Computed values

Formula	Case	Theory	Remark	(+3/+2) charge transition level above the VBM of ZnO [eV]	(+2/+1) charge transition level above the VBM of ZnO [eV]	(+1/0) charge transition level above the VBM of ZnO [eV]
O vacancy with added N near the interface of amorphous Al2O3 on ZnO(11-20)	a-Al2O3 side of interface 1, d = 0.5 Å	HISS	one site in one model; includes a wider rearrangement of the stack; the same calculation in HSE06 missed its lab check	1.25	1.34	2.17